DFT results

Formula, Case, Functional, Remark, Result
amorphous InGa3Zn2O8 capped with amorphous Al2O3, "O vacancy (charge +2; 1.2 Å into the amorphous Al2O3 from the interface; nearest its centre are O at 1.6 Å, Al at 2.0 Å and O at 2.6 Å) in a stack", PBEsol on HSE06 geometries, atoms' shifts narrowly missed their lab check; one small model of the interface; includes a wider rearrangement of the stack; atoms move off their sites, initial-state O 1s binding-energy shift caused by the defect (one atom 3.3 Å from the defect's centre) -0.20 eV; initial-state Al 2p binding-energy shift caused by the defect (one atom 3.4 Å from the defect's centre) 0.90 eV; initial-state Ga 2p binding-energy shift caused by the defect (one atom 3.4 Å from the defect's centre) 0.29 eV; initial-state Zn 2p binding-energy shift caused by the defect (one atom 3.5 Å from the defect's centre) 0.29 eV; initial-state O 1s binding-energy shift caused by the defect (one atom 3.6 Å from the defect's centre) 0.16 eV
amorphous HfO2 between Ti3AlC(001) electrodes, "Cl on O's site (1.9 Å into the amorphous HfO2 from the electrode's outer plane; nearest its centre are Cl at 0.0 Å, Al at 2.2 Å and Hf at 2.6 Å) in a stack", PBEsol on r2SCAN geometries, atoms' shifts narrowly missed their lab check; one small model of the interface; the stack's own moments are left out, "initial-state O 1s binding-energy shift caused by the defect (one atom 3.2 Å from the defect's centre, the 3rd highest in value of 3 sorts there) 0.02 eV; initial-state O 1s binding-energy shift caused by the defect (one atom 3.2 Å from the defect's centre, the 2nd highest in value of 3 sorts there) 0.18 eV; initial-state O 1s binding-energy shift caused by the defect (one atom 3.2 Å from the defect's centre, the highest in value of 3 sorts there) 0.27 eV; initial-state Hf 4f binding-energy shift caused by the defect (one atom 3.2 Å from the defect's centre) 0.12 eV; initial-state O 1s binding-energy shift caused by the defect (one atom 3.3 Å from the defect's centre) 0.07 eV; initial-state Ti 2p binding-energy shift caused by the defect (one atom 3.3 Å from the defect's centre) 0.10 eV"